First-principles data

crystal	symmetry	case	functional	remark	result
monoclinic InGa2Te3	C2/m, no. 12	-	a photodiode's simulation (drift-diffusion, with HSE06's gap and AMSET on r2SCAN's bands)	-	photodiode bandwidth 24.00 GHz; bandwidth-efficiency product 23.55 GHz; saturation current density 3679.0 A/cm²
orthorhombic Sr7GeN6	Pbcn, no. 60	-	a photodiode's simulation (drift-diffusion, with HSE06's gap and AMSET on r2SCAN's bands)	-	photodiode bandwidth 4.46 GHz; bandwidth-efficiency product 4.46 GHz; saturation current density 461.2 A/cm²; quantum efficiency at 355 nm 100 %
BiSbTe3	Pnma	wavelength: 980, thickness: 1500, diameter: 30, bias: 3, gap: HSE06, bands: hse06, shift: 0.25	a photodiode's simulation (drift-diffusion from r2SCAN and HSE06, with an input set by hand)	with an input set by hand	photodiode bandwidth 7.20 GHz; quantum efficiency at 980 nm 100 %; bandwidth-efficiency product 7.20 GHz; saturation current density 2749.4 A/cm²
rhombohedral Rb3BiO4	R3c, no. 161	-	a photodiode's simulation (drift-diffusion, with HSE06's gap and AMSET on r2SCAN's bands)	-	photodiode bandwidth 0.25 GHz; bandwidth-efficiency product 0.24 GHz; saturation current density 1.71 A/cm²; quantum efficiency at 248 nm 98 %
trigonal LaPtBr	P-3m1, no. 164	-	a photodiode's simulation (drift-diffusion, with HSE06's gap and AMSET on r2SCAN's bands)	-	photodiode bandwidth 0.20 GHz; bandwidth-efficiency product 0.20 GHz; saturation current density 23.5 A/cm²; quantum efficiency at 530 nm 100 %
rhombohedral Sb2TeSe2	R-3m, no. 166	-	a photodiode's simulation (drift-diffusion, with HSE06's gap and AMSET on r2SCAN's bands)	-	photodiode bandwidth 4.09 GHz; bandwidth-efficiency product 4.09 GHz; saturation current density 4139.2 A/cm²; quantum efficiency at 780 nm 100 %
HP-Bi2O3	-	-	a photodiode's simulation (drift-diffusion, with HSE06's gap and AMSET on r2SCAN's bands)	-	photodiode bandwidth 5.12 GHz; bandwidth-efficiency product 2.71 GHz; saturation current density 4838.0 A/cm²
orthorhombic Ba2SiO4	-	-	a photodiode's simulation (drift-diffusion, with HSE06's gap and AMSET on r2SCAN's bands)	for evenly absorbed light, since the calculation absorbs none	photodiode bandwidth 0.14 GHz; saturation current density 73.9 A/cm²
monoclinic ordered Sb2Se1.5S1.5	P21/m, no. 11	-	a photodiode's simulation (drift-diffusion, with HSE06's gap and carriers and r2SCAN+rVV10's spectrum)	for evenly absorbed light, since the calculation absorbs none	photodiode bandwidth 4.23 GHz; saturation current density 7076.6 A/cm²
monoclinic Mg2CdSe3	Cc, no. 9	-	a photodiode's simulation (drift-diffusion, with HSE06's gap and AMSET on r2SCAN's bands)	for evenly absorbed light, since the calculation absorbs none	photodiode bandwidth 9.86 GHz; saturation current density 2475.7 A/cm²
orthorhombic Ca4SbBr5	Cmmm, no. 65	wavelength: 355, thickness: 2000, diameter: 80, bias: 5, gap: HSE06, bands: semilocal	a photodiode's simulation (drift-diffusion, with HSE06's gap and AMSET on r2SCAN's bands)	-	photodiode bandwidth 1.05 GHz; quantum efficiency at 355 nm 100 %; bandwidth-efficiency product 1.05 GHz; saturation current density 65.0 A/cm²
MgZrN2	I41/amd	-	a photodiode's simulation (drift-diffusion, with HSE06's gap and AMSET on r2SCAN's bands)	-	photodiode bandwidth 10.95 GHz; bandwidth-efficiency product 10.10 GHz; saturation current density 11200.3 A/cm²; quantum efficiency at 430 nm 92 %
cubic TlPaO3	Pm-3m, no. 221	-	a photodiode's simulation (drift-diffusion, with HSE06's gap and AMSET on r2SCAN's bands)	-	photodiode bandwidth 3.99 GHz; bandwidth-efficiency product 3.99 GHz; saturation current density 1484.0 A/cm²; quantum efficiency at 266 nm 100 %
monoclinic SnIrTe	P21/c, no. 14	-	a photodiode's simulation (drift-diffusion, with HSE06's gap and carriers and r2SCAN's spectrum)	-	photodiode bandwidth 32.76 GHz; bandwidth-efficiency product 32.76 GHz; saturation current density 10234.1 A/cm²
monoclinic Ag2ZnSiO4	Pc, no. 7	-	a photodiode's simulation (drift-diffusion, with HSE06's gap and AMSET on r2SCAN's bands)	-	photodiode bandwidth 0.42 GHz; bandwidth-efficiency product 0.029 GHz; saturation current density 91.7 A/cm²
rhombohedral NaInSe2	R-3m, no. 166	-	a photodiode's simulation (drift-diffusion, with HSE06's gap and carriers and r2SCAN+rVV10's spectrum)	for evenly absorbed light, since the calculation absorbs none	photodiode bandwidth 1.30 GHz; saturation current density 308.5 A/cm²